DFT results

| crystal | symmetry | system | functional | result |
|---|---|---|---|---|
| orthorhombic ordered Cd0.2Hg0.6Zn0.2Se | Imm2 | - | DFT-PBEsol | bulk modulus 54 GPa |
| rhombohedral ordered MgSe0.5Te0.5 | R3m | sulfur-for-selenium substitution, sublattice concentration 1/16 | DD-r2SCANH | computed widest gap near the Fermi level 3.380 eV; computed gap between filled and empty levels 3.380 eV |